Computed values

Calculations on Co₄Cu₃ (I4/mmm) (same cell size and shape as Co₄Pt₃) with DFT-r2SCAN yield a polycrystalline transverse sound velocity of 2.428 km/s and a Debye temperature (elastic) of 342.9 K. Calculations on Ta2Se3 (P21/m) (-1.5% biaxial strain in the (001) plane) with HISS yield a volume per atom of 19.5 Å^3/atom. In the lab, ScB2 (phase not stated) shows a band gap of 0 eV (metallic, no gap). Calculations on ScB2 (Cmcm) with DFT-HSE06 yield a calculated energy band gap of 0.00 eV. With DFT-r2SCAN, we obtain for Ti4CoGa3 (P4/mmm) a bulk elastic modulus of 138 GPa. With PET-OMat-S (machine-learned potential), we obtain for CoPd₅Si₃ (I4̄m2) a polycrystalline shear modulus in the Voigt-Reuss-Hill approximation of 49.82 GPa, an isotropic Young's modulus in the Voigt–Reuss–Hill (VRH) scheme of 135.2 GPa, a C11 of 222.7 GPa, a C12 of 133.4 GPa, a C13 of 115.1 GPa and a C33 of 239.4 GPa. Calculations on Hf₃Co₂Ni₃ (P6̄2m) with DFT-HSE06 (remark: doubtful: it includes the strain energy of another functional's geometry) yield a heat of formation of -0.22 eV per atom. Calculations on SnNb2O6 (C2/c) (-1.2% uniaxial strain along [100]) with DFT-r2SCAN (remark: doubtful) yield a me* of 1.66 m_0. With r2SCAN+rVV10, we obtain for COTe (R3m) a volume per atom of 26.3 Å^3/atom. Calculations on SnTe₂ (Pa3̄) (under biaxial strain of +3% in the (111) plane) with AM05 (remark: doubtful) yield a density of states within about 0.4 eV of the Fermi energy of 0.519 states/eV per atom. With MACE-MPA-0 (machine-learned potential), we obtain for Al2GaP2As (I4mm) a polycrystalline shear modulus in the Voigt-Reuss-Hill approximation of 45.92 GPa, an isotropic Young's modulus in the Voigt–Reuss–Hill (VRH) scheme of 118.6 GPa, a C11 of 158.4 GPa, a C12 of 80.24 GPa, a C13 of 53.10 GPa and a C33 of 164.7 GPa. Calculations on TiCoPtAl (Pmma) (+1.5% axial strain along [010] at fixed cross-section) with DFT-r2SCAN yield a density of states within about 0.2 eV of the Fermi energy of 0.639 states/eV per atom, a ΔE vs. the undeformed cell of 2.261 meV per atom and a tension-positive uniaxial stress of 3.665 GPa. Calculations on TaIrCuIn (F4̄3m) with DFT-PBEsol yield a heat of formation of -0.19 eV per atom. Calculations on TiCu₂Ga₅ (I4/mmm) with optB88-vdW (remark: doubtful: it includes the strain energy of another functional's geometry) yield a heat of formation of -0.09 eV per atom. Calculations on Pd₆CuAuIn₂ (P1̄) (under biaxial strain of -1.6% in the (001) plane) with DFT-HSE06 yield a calculated energy band gap of 0.00 eV. Calculations on Zr₈Ir₅RhPd₂ (Cm) (same cell size and shape as Zr₈Ir₅RhCo₂) with DFT-PBEsol yield a mean nearest-neighbour (NN) spacing of 2.635 Å and an average distance from the Pd site to its 11 nearest neighbors of 2.851 Å. Calculations on RbNiO6I (P312) (at 1.5 GPa) with revTPSS yield a me* of 3.02 m_0. Calculations on Cd₃SeTe₂ (Immm) with DFT-PBEsol yield a heat of formation of -0.32 eV per atom. With r2SCAN+D3(BJ), we obtain for ordered Cs₀.₇₅Rb₀.₂₅GaH (Pm) a density of states within about 0.4 eV of the Fermi energy of 0.241 states/eV per atom. With DFT-r2SCAN, we obtain for PO₂ (I4₁/amd) a calculated energy band gap of 0.00 eV. Calculations on Cd3MnTe4 (R3m) (spins ferromagnetic) with DFT-HSE06 yield a calculated energy band gap of 1.51 eV. Calculations on NaTaF6 (P42/mcm) with DFT-r2SCAN (remark: without LO-TO splitting) yield a highest Γ-point phonon frequency of 692 cm⁻¹. Calculations on Heusler NbCo₂Sn with rMGGAC yield a density of states within about 0.2 eV of the Fermi energy of 0.399 states/eV per atom, an average electron speed at the Fermi level of 3.335 10⁵ m/s, a spin polarisation in the vicinity of the Fermi level of 92.15 % and a maximum local spin moment of 1.520 μB. With MS-PBEl, we obtain for Sn3Pb3Se5Te (P4mm) a me* of 0.39 m_0. Calculations on CrAg₃Se₄ (P4̄3m) with MACE-MPA-0 (machine-learned potential) yield a heat of formation of -0.18 eV per atom.